We ran r²SCAN on CoGeMn6 (space group C2/m, no. 12) (remark: doubtful) and found that its N(E) within ~0.4 eV of EF is 0.468 states/eV per atom, its spin polarization around the Fermi energy is 45.42 % and its maximum site-projected spin moment is 3.397 Bohr magnetons. We ran HSE on the (010) surface of InAl3As3Sb (space group Cm) (4.2 Å film) and found that its IP is 5.8 eV.